DFT results

Compound & Space group & System & measured & Method & Calculated band gap [eV] \\
\hline
monoclinic HfO2 & P21/c & +3.6% shear strain between [001] and [010] & unstrained HfO2 (monoclinic, P21/c): band gap = 5.7 eV & PBE0@PBE & 6.6 \\